Computed values

Within SevenNet-l3i5 (machine-learned potential), HfZr4C4O [I4/mmm] is found to have a bulk modulus of 248 GPa.
Au2Pd6Re [C2/m] was studied in MACE-MPA-0 (machine-learned potential), where its bulk modulus equals 176 GPa.
Pd5P [C2/m] was studied in DFT-r2SCAN, where its bulk modulus equals 137 GPa.
SnV2HfS8 [P2/m] (in the TiV2SnS8 lattice) was studied in rVV10, where its bulk modulus equals 51 GPa.
Within DFT-PBEsol, NbSc2SbO8 [Cmmm] (in the Sc2BiSbO8 lattice) is found to have a bulk modulus of 154 GPa.
PbTa3 [I-42m] was studied in DFT-PBEsol, where its bulk modulus equals 153 GPa.
Within SevenNet-0 (machine-learned potential), SiP2 [Pa-3] (in the GeP2 lattice) is found to have a bulk modulus of 54 GPa. As measured, unstrained SiP2 (phase not stated) has a bulk modulus of 128.4 GPa (298 K).
AuPtK5O2 [P4/mmm] was studied in DFT-PBEsol, where its bulk modulus equals 24 GPa.
Within DFT-PBEsol, TiBa2OS3 [Immm] (in the Ba2HfOS3 lattice) is found to have a bulk modulus of 50 GPa.
CdRu3Ta8 [P4/mmm] was studied in DFT-r2SCAN, where its bulk modulus equals 215 GPa.
InLi2BS4 [Aem2] was studied in PET-MAD-S 1.6 (machine-learned potential), where its bulk modulus equals 47 GPa.
SnGeSi10 [P3m1] was studied in GFN1-xTB (tight binding), where its bulk modulus equals 79 GPa.
Ta2Ge [I4/mmm] was studied in DFT-HSE06, where its bulk modulus equals 203 GPa.
Within PET-OMat-S (machine-learned potential), Cu2Y2Li [P4/mbm] is found to have a bulk modulus of 56 GPa.
Al2AgLiSe4 [I-4] was studied in DFT-r2SCAN, where its bulk modulus equals 48 GPa.
Pb3ZnSe2Te2 [R-3m] was studied in GFN1-xTB (tight binding), where its bulk modulus equals 73 GPa.
Within DFT (LDA), Zn2Pu [Fd-3m] is found to have a bulk modulus of 91 GPa.
Within DFT-PBEsol, InAuAg2 [P4/mmm] (in the Ni2AuIn lattice) is found to have a bulk modulus of 350 GPa.
Within DFT-PBEsol, Nb2PbS6 [P-31m] is found to have a bulk modulus of 45 GPa.
Within DFT-HSE06, Cd2Mg2CsAs3 [P-4m2] is found to have a bulk modulus of 28 GPa.
Within DFT-PBEsol, HfNiSi3 [Cmmm] is found to have a bulk modulus of 162 GPa.
Within DFT (LDA), SnCaC2O6 [R-3] is found to have a bulk modulus of 87 GPa.
CaSrO4 [C2/m] was studied in MACE-MPA-0 (machine-learned potential) (remark: doubtful: it relaxed to a cell whose proportions differ from the given one's by over 8%), where its bulk modulus equals 89 GPa.
Within PET-OMAD-S (machine-learned potential), AlAu7 [I4/mmm] is found to have a bulk modulus of 156 GPa.